Computed values

NbRhP (#62)
functional: r2SCAN
K0: 246 GPa

Pd21Ge8 (#88)
functional: r2SCAN
K0: 169 GPa